Calculated properties

| Crystal | Space group | Case | Method | Remark | Maximum zone-center phonon frequency (no LO-TO splitting) [cm⁻¹] |
|---|---|---|---|---|---|
| Co3CuAl2 | P4mm | +1.5% biaxial strain in the (001) plane | DFT (r2SCAN) | without LO-TO splitting | 335 |
| YNaAs2O7 | C2, No. 5 | +2% uniaxial strain along [100], other dimensions held | DFT (PBEsol) | without LO-TO splitting | 881 |